In3GaSe2TeS in P31m, #157 by r2SCAN+D4 (remark: doubtful: it includes the strain energy of another functional's geometry) -> energy of mixing from In3GaSe2S2 and In3GaSe2Te2 in the P3m1 structure -3.029 meV/atom